First-principles data

formula & space group & system & theory & result \\
\hline
GeSiO4 & Cmmm & +4.5% shear strain between [001] and [100] & DFT (PBEsol) & softest optical mode frequency at q = 0 (negative if unstable) 178.8 cm-1; κ$_{l}$,avg (300 K) 46.91 W/mK; direction-averaged lattice contribution to the thermal conductivity at 300 K with every element isotopically pure 49.11 W/mK \\
CsHg$_{2}$InSe$_{4}$ & I222, no. 23 & - & r²SCAN+rVV10 & average electron effective mass 0.28 m_e \\
Pb$_{3}$Hf$_{2}$O$_{7}$ & I4/mmm, no. 139 & - & r2SCAN meta-GGA & ΔH$_{f}$ -2.42 eV/atom \\
BaCo$_{2}$Sn$_{2}$ & I4/mmm, no. 139 & - & DFT (PBEsol) & softest optical mode frequency at q = 0 (negative if unstable) 60.58 cm-1 \\